Calculated properties

rVV10 run on Hg₃Bi₂I₂ (P1̄) (remark: doubtful: it relaxed to a cell whose proportions differ from the given one's by over 8%) finished: formation energy = -0.2 eV atom⁻¹
r2SCAN+D3(BJ) run on HfNb₂Te₆ (P3̄1m) finished: N(E) within ~0.4 eV of EF = 0.554 states/eV per atom, maximum zone-centre phonon frequency ω_max of the modelled cell = 236.3 1/cm, energy of mixing ΔE_mix (reference states: HfTe₂ and NbTe₂, both in space group P3̄m1) = 30.04 meV atom⁻¹